Calculated properties

Compound; Symmetry; Case; Functional; Result
AlInO₆W; P312; biaxial ε∥ = -2%, (101̄0) plane; DFT-PBEsol; "wavenumber of the lowest-lying optical phonon at the Brillouin zone centre (negative if imaginary) 102.2 1/cm; average ε∞ 5.801; static refractive index n(0) averaged over directions 2.409"
Ni₂SiTi₂; Immm; -; vdW-DF2; electronic density of states near the Fermi level (within about 0.2 eV) 1.021 states/eV per atom
AsFO; P2₁; -; HSE06+D3(BJ); calculated VBM–CBM gap 5.39 eV
K2NiF4-type distrontium titanate; -; biaxial ε∥ = +0.5%, (110) plane; DFT (r2SCAN); perpendicular strain ε⊥ along the (110) normal -0.314 %